{"formula": "BaZrAs₂O₈", "sg": "P3̄m1, No. 164", "xc": "HLE16", "harmonic mean of the directional hole effective masses [m0]": 2.628}